RuAl (space group Pm-3m), free-standing 0.84 nm thick (110) film, 4 atomic layers, 300 K, current along [1-10] by r²SCAN (remark: not checked against measurements; magnetic here, unlike the bulk, perhaps spuriously; functionals differ widely on its moments) → width-normalized ballistic conductance at ΔE_F = -0.2 eV 9.46 G₀/nm, width-normalized ballistic conductance at ΔE_F = -0.1 eV 9.63 G₀/nm, width-normalized ballistic conductance at ΔE_F = +0.1 eV 8.28 G₀/nm, width-normalized ballistic conductance at ΔE_F = +0.2 eV 8.10 G₀/nm
Os (osmium) (space group P6_3/mmc, no. 194), unsupported (11-20) film with a thickness of 1.1 nm, made, d = 8 ML, current parallel to [1-100], T = 300 K by PBEsol on rescaled r2SCAN geometries (remark: not checked against measurements; the relaxation wasn't fully converged; functionals differ widely on its moments) → width-normalized ballistic conductance at ΔE_F = -0.2 eV 9.74 G₀/nm, width-normalized ballistic conductance at ΔE_F = -0.1 eV 9.89 G₀/nm, width-normalized ballistic conductance at ΔE_F = +0.1 eV 10.8 G₀/nm, width-normalized ballistic conductance at ΔE_F = +0.2 eV 10.1 G₀/nm
Ir (iridium) (space group Fm-3m, no. 225), unsupported (110) film with a thickness of 0.68 nm, made, 5 atomic layers thick, top surface covered by an ordered hydrogen overlayer at 9.5 atoms nm⁻², T = 300 K, current ∥ [001] by r²SCAN (remark: not checked against measurements; magnetic here, unlike the bulk, perhaps spuriously; functionals differ widely on its moments) → G_ball/W 9.83 G₀/nm, ballistic conductance normalised to cross-sectional area 1.12 ×10¹⁵ S/m², bulk-normalized ballistic conductance per area 0.553, conductivity relative to bulk at the same constant relaxation time 0.246, percentage of ballistic conductance carried by majority-spin electrons 49 %, G_bal/G_bal,clean along the same crystal direction 0.861
MoP (molybdenum phosphide) (space group P-6m2, no. 187), unsupported (0001) film with a thickness of 1.75 nm, made, 11 atomic layers, P-terminated on both sides, T = 300 K, transport along [1-100] by PBEsol on rescaled r2SCAN geometries (remark: not checked against measurements) → width-normalized ballistic conductance at ΔE_F = -0.2 eV 9.06 G₀/nm, width-normalized ballistic conductance at ΔE_F = -0.1 eV 9.72 G₀/nm, width-normalized ballistic conductance at ΔE_F = +0.1 eV 14.0 G₀/nm, width-normalized ballistic conductance at ΔE_F = +0.2 eV 12.8 G₀/nm
CoSi2 (cobalt disilicide) (space group Fm-3m, no. 225), unsupported (100) film with a thickness of 1.77 nm, made, 13 atomic layers, Si-terminated on both sides, T = 300 K, transport along [011] by RPBE on rescaled r2SCAN geometries (remark: not checked against measurements) → width-normalized ballistic conductance at ΔE_F = -0.2 eV 19.0 G₀/nm, width-normalized ballistic conductance at ΔE_F = -0.1 eV 19.1 G₀/nm, width-normalized ballistic conductance at ΔE_F = +0.1 eV 17.6 G₀/nm, width-normalized ballistic conductance at ΔE_F = +0.2 eV 16.2 G₀/nm
Ru (ruthenium) (space group P6_3/mmc, no. 194), unsupported (11-20) film with a thickness of 0.41 nm, made, d = 3 ML, current parallel to [0001], T = 300 K by PBEsol + non-self-consistent spin-orbit coupling on rescaled r2SCAN geometries (remark: not checked against measurements; functionals differ widely on its moments) → width-normalized ballistic conductance at ΔE_F = -0.2 eV 6.38 G₀/nm, width-normalized ballistic conductance at ΔE_F = -0.1 eV 6.48 G₀/nm, width-normalized ballistic conductance at ΔE_F = +0.1 eV 6.63 G₀/nm, width-normalized ballistic conductance at ΔE_F = +0.2 eV 8.21 G₀/nm
Ta (tantalum) (space group Im-3m, no. 229), unsupported (100) film with a thickness of 1.16 nm, made, d = 7 ML, current parallel to [001], T = 300 K by RPBE on rescaled r2SCAN geometries (remark: not checked against measurements) → G_ball/W 15.3 G₀/nm, ballistic conductance normalised to cross-sectional area 1.01 ×10¹⁵ S/m², bulk-normalized ballistic conductance per area 0.582, conductivity relative to bulk at the same constant relaxation time 0.466
AlIr (space group Pm-3m, no. 221), unsupported (110) film with a thickness of 1.06 nm, made, 5 atomic layers thick, top surface covered by an ordered nitrogen overlayer at 7.9 atoms nm⁻², T = 300 K, current ∥ [1-10] by r²SCAN (remark: not checked against measurements; the adsorbed layer is unstable against desorbing as molecules) → G_ball/W 5.66 G₀/nm, ballistic conductance normalised to cross-sectional area 0.414 ×10¹⁵ S/m², bulk-normalized ballistic conductance per area 1.35, conductivity relative to bulk at the same constant relaxation time 1.04, G_bal/G_bal,clean along the same crystal direction 0.784
Ru2Si (space group Pnma, no. 62), unsupported (010) film with a thickness of 0.4 nm, made, d = 2 ML, current parallel to [100], T = 300 K by RPBE on rescaled r2SCAN geometries (remark: not checked against measurements; very sensitive to the Fermi level) → width-normalized ballistic conductance at ΔE_F = -0.2 eV 4.89 G₀/nm, width-normalized ballistic conductance at ΔE_F = -0.1 eV 3.66 G₀/nm, width-normalized ballistic conductance at ΔE_F = +0.1 eV 4.01 G₀/nm, width-normalized ballistic conductance at ΔE_F = +0.2 eV 5.22 G₀/nm
W (tungsten) (space group Im-3m, no. 229), unsupported (110) film with a thickness of 2.24 nm, made, d = 10 ML, current parallel to [001], T = 300 K by r²SCAN (remark: not checked against measurements) → G_ball/W 29.1 G₀/nm, ballistic conductance normalised to cross-sectional area 1.00 ×10¹⁵ S/m², bulk-normalized ballistic conductance per area 1.15, conductivity relative to bulk at the same constant relaxation time 0.993
NiSi2 (space group Fm-3m), free-standing 2.87 nm thick (100) film, 21 atomic layers, both faces Si-terminated, 300 K, current along [001] by PBEsol on rescaled r2SCAN geometries (remark: not checked against measurements) → width-normalized ballistic conductance at ΔE_F = -0.2 eV 18.4 G₀/nm, width-normalized ballistic conductance at ΔE_F = -0.1 eV 19.3 G₀/nm, width-normalized ballistic conductance at ΔE_F = +0.1 eV 23.1 G₀/nm, width-normalized ballistic conductance at ΔE_F = +0.2 eV 22.7 G₀/nm
CoSi (cobalt monosilicide) (space group P2_13, no. 198), unsupported (100) film with a thickness of 0.66 nm, made, 12 at. layers, each face Co/Si-term. and cut 0.87 Å above next Co/Si layer, ordered O(ads) on top face, 5.2 at./nm², T = 300 K, I ∥ higher-conductance in-plane <100> by RPBE on rescaled r2SCAN geometries (remark: not checked against measurements) → width-normalized ballistic conductance at ΔE_F = -0.2 eV 2.28 G₀/nm, width-normalized ballistic conductance at ΔE_F = -0.1 eV 2.35 G₀/nm, width-normalized ballistic conductance at ΔE_F = +0.1 eV 2.37 G₀/nm, width-normalized ballistic conductance at ΔE_F = +0.2 eV 2.86 G₀/nm
Cu (space group Fm-3m), free-standing 1.86 nm thick (111) film, 9 atomic layers, 300 K, current along [10-1] by RPBE on rescaled r2SCAN geometries (remark: not checked against measurements) → G_ball/W 27.8 G₀/nm, ballistic conductance normalised to cross-sectional area 1.13 ×10¹⁵ S/m², bulk-normalized ballistic conductance per area 1.01, conductivity relative to bulk at the same constant relaxation time 0.954
NiSi (space group Pnma), free-standing 0.77 nm thick (100) film, 12 atomic layers, both faces Si-terminated and cut 0.87 Å above the next Ni layer, 300 K, current along [001] by PBEsol on rescaled r2SCAN geometries (remark: not checked against measurements) → G_ball/W 4.13 G₀/nm, ballistic conductance normalised to cross-sectional area 0.418 ×10¹⁵ S/m², bulk-normalized ballistic conductance per area 0.818, conductivity relative to bulk at the same constant relaxation time 0.311
MoSi2 (molybdenum disilicide) (space group I4/mmm, no. 139), unsupported (110) film with a thickness of 1.36 nm, made, d = 6 ML, current parallel to [1-1-1], T = 300 K by PBEsol on rescaled r2SCAN geometries (remark: not checked against measurements) → width-normalized ballistic conductance at ΔE_F = -0.2 eV 6.17 G₀/nm, width-normalized ballistic conductance at ΔE_F = -0.1 eV 5.42 G₀/nm, width-normalized ballistic conductance at ΔE_F = +0.1 eV 6.41 G₀/nm, width-normalized ballistic conductance at ΔE_F = +0.2 eV 6.50 G₀/nm
VSi2 (vanadium disilicide) (space group P6_222, no. 180), unsupported (0001) film with a thickness of 0.84 nm, made, d = 4 ML, current parallel to [10-10], T = 300 K by PBEsol on rescaled r2SCAN geometries (remark: not checked against measurements) → G_ball/W 4.82 G₀/nm, ballistic conductance normalised to cross-sectional area 0.444 ×10¹⁵ S/m², bulk-normalized ballistic conductance per area 1.05, conductivity relative to bulk at the same constant relaxation time 1.22, percentage of ballistic conductance carried by majority-spin electrons 45 %
NiAl (nickel monoaluminide) (space group Pm-3m, no. 221), unsupported (111) film with a thickness of 1.07 nm, made, 13 atomic layers, Al-terminated on both sides, T = 300 K, transport along [1-21] by r²SCAN (remark: not checked against measurements) → width-normalized ballistic conductance at ΔE_F = -0.2 eV 10.9 G₀/nm, width-normalized ballistic conductance at ΔE_F = -0.1 eV 10.1 G₀/nm, width-normalized ballistic conductance at ΔE_F = +0.1 eV 9.98 G₀/nm, width-normalized ballistic conductance at ΔE_F = +0.2 eV 10.9 G₀/nm
TiN (titanium nitride) (space group Fm-3m, no. 225), unsupported (100) film with a thickness of 1.48 nm, made, d = 7 ML, current parallel to [001], T = 300 K by RPBE on rescaled r2SCAN geometries (remark: not checked against measurements) → width-normalized ballistic conductance at ΔE_F = -0.2 eV 19.2 G₀/nm, width-normalized ballistic conductance at ΔE_F = -0.1 eV 20.5 G₀/nm, width-normalized ballistic conductance at ΔE_F = +0.1 eV 23.3 G₀/nm, width-normalized ballistic conductance at ΔE_F = +0.2 eV 24.7 G₀/nm
Co (space group P63/mmc), free-standing 0.49 nm thick (11-20) film, 4 atomic layers, 300 K, current along [0001] by PBEsol (remark: not checked against measurements) → G_ball/W 6.97 G₀/nm, ballistic conductance normalised to cross-sectional area 1.10 ×10¹⁵ S/m², bulk-normalized ballistic conductance per area 0.794, conductivity relative to bulk at the same constant relaxation time 0.832, percentage of ballistic conductance carried by majority-spin electrons 49 %
WC (tungsten carbide) (space group P-6m2, no. 187), unsupported (0001) film with a thickness of 1.85 nm, made, 13 atomic layers, W-terminated on both sides, T = 300 K, transport along [11-20] by PBEsol + non-self-consistent spin-orbit coupling on rescaled r2SCAN geometries (remark: not checked against measurements) → width-normalized ballistic conductance at ΔE_F = -0.2 eV 10.1 G₀/nm, width-normalized ballistic conductance at ΔE_F = -0.1 eV 9.71 G₀/nm, width-normalized ballistic conductance at ΔE_F = +0.1 eV 7.89 G₀/nm, width-normalized ballistic conductance at ΔE_F = +0.2 eV 8.12 G₀/nm
RhAl (rhodium aluminide) (space group Pm-3m, no. 221), unsupported (110) film with a thickness of 1.47 nm, made, d = 7 ML, current parallel to [001], T = 300 K by RPBE on rescaled r2SCAN geometries (remark: not checked against measurements) → G_ball/W 11.0 G₀/nm, ballistic conductance normalised to cross-sectional area 0.572 ×10¹⁵ S/m², bulk-normalized ballistic conductance per area 1.19, conductivity relative to bulk at the same constant relaxation time 1.02
Ag (silver) (space group Fm-3m, no. 225), unsupported (110) film with a thickness of 0.44 nm, made, d = 3 ML, current parallel to [1-10], T = 300 K by RPBE on rescaled r2SCAN geometries (remark: not checked against measurements) → G_ball/W 5.38 G₀/nm, ballistic conductance normalised to cross-sectional area 0.934 ×10¹⁵ S/m², bulk-normalized ballistic conductance per area 1.08, conductivity relative to bulk at the same constant relaxation time 1.02
Al (space group Fm-3m), free-standing 0.46 nm thick (111) film, 2 atomic layers, 300 K, current along [10-1] by r²SCAN (remark: not checked against measurements) → width-normalized ballistic conductance at ΔE_F = -0.2 eV 9.83 G₀/nm, width-normalized ballistic conductance at ΔE_F = -0.1 eV 10.1 G₀/nm, width-normalized ballistic conductance at ΔE_F = +0.1 eV 10.1 G₀/nm, width-normalized ballistic conductance at ΔE_F = +0.2 eV 9.45 G₀/nm
Al3Sc (scandium trialuminide) (space group Pm-3m, no. 221), unsupported (100) film with a thickness of 1.02 nm, made, 5 atomic layers, Al-terminated on both sides, ordered F adlayer of 6 atoms/nm² on the top surface, T = 300 K, transport along [011] by RPBE on rescaled r2SCAN geometries (remark: not checked against measurements) → width-normalized ballistic conductance at ΔE_F = -0.2 eV 5.71 G₀/nm, width-normalized ballistic conductance at ΔE_F = -0.1 eV 5.45 G₀/nm, width-normalized ballistic conductance at ΔE_F = +0.1 eV 4.77 G₀/nm, width-normalized ballistic conductance at ΔE_F = +0.2 eV 6.22 G₀/nm